crystal  symmetry  system  theory  density of states within about 0.4 eV of the Fermi energy [states/eV per atom]
hexagonal Sc$_2$NS  P6$_3$/mmc  -  TM  0.357
Ba3Sr2Al5Sn  P-6m2  neutral Ba-on-Sr antisite, 33-atom cell  HSE06  0.331